| Crystal | Symmetry | Method | Average volume per atom [Å^3/atom] |
|---|---|---|---|
| Hf10 N12 Sc1 | R3m | r2SCAN meta-GGA | 11.8 |